First-principles data

In3GaP3Sb (Pmm2) (+3.38% shear strain between [001] and [100]) was studied in DFT-PBEsol, where its energy relative to the unstrained structure equals 3.621 meV atom⁻¹ and its stress in shear equals 1.320 GPa.
Within HSE06@PBE, ordered BTa0.5Nb0.5O4 (I-4m2, tetragonal) is found to have a calculated direct gap E_g,dir of 5.270 eV.